| Formula | Symmetry | Case | Method | Remark | Result |
|---|---|---|---|---|---|
| monoclinic zirconium oxide | - | substitutional nickel impurity at the zirconium site (NiZr), charge +2, spin 1, about C1 symmetry, nucleus: Zr with 7 O at 2.03 to 2.38 Å, 2.38 Å from the atom with the most spin | PBEsol on HSE06 geometries | not checked against measurements; a lower, rearranged state exists | quadrupole interaction constant eQV_zz/h for zirconium-91 -49.3 MHz |
| ordered Hf$_{0.5}$Zr$_{0.5}$O$_{2}$ | Pc | substitutional magnesium impurity at the hafnium site paired with a substitutional lanthanum impurity at the hafnium site (MgHf–LaHf), polar orthorhombic phase, Hf and Zr in alternate (001) planes, charge 0, spin 1/2, about C1 symmetry, nucleus: Zr with 7 O at 2.05 to 2.27 Å, 2.09 Å from the atom with the most spin | r2SCAN on HSE06 geometries | a lower, rearranged state exists | quadrupole interaction constant eQV_zz/h for zirconium-91 25.3 MHz; spin density integrated over the atom's Voronoi cell -0.013 electrons |